Computed values

r2SCAN+D3(BJ) gives ScSb2Se2S2Br [No. 12] ([010] axis strained by +2%, remaining dimensions unchanged) a mean NN distance of 2.695 angstrom, a minimum distance from Se to its nearest neighbors of 2.690 angstrom and a longest center-to-vertex distance in the Se coordination polyhedron of 2.699 angstrom.
DFT-r2SCAN gives BaAs3 (barium arsenide) [No. 12] (+1.6% (001) biaxial strain, out-of-plane dimension fixed) a mean NN distance of 2.673 angstrom, a minimum distance from Ba to its nearest neighbors of 3.307 angstrom and a longest center-to-vertex distance in the Ba coordination polyhedron of 3.814 angstrom.
DFT-PBEsol predicts that MgSi2 (magnesium silicide) [No. 166] (in the MgGe2 lattice) has a mean NN distance of 2.601 angstrom and a ⟨dNN⟩ (Si site, 7-fold coordination) of 2.714 angstrom.
DFT-r2SCAN gives the Ag-Al compound AgAl3 [No. 15] (in the CuAl3 lattice) a mean NN distance of 2.715 angstrom and a ⟨dNN⟩ (Ag site, 12-fold coordination) of 2.758 angstrom.